First-principles data

Crystal, Space group, Case, Theory, Remark, Transition level above valence band (+2/0) [eV], Transition level below conduction band (+2/0) [eV]
CaAs2O6, P-31m, Ca_i, r²SCAN with HSE06 band edges, further charges may be stable, 3.87, 1.84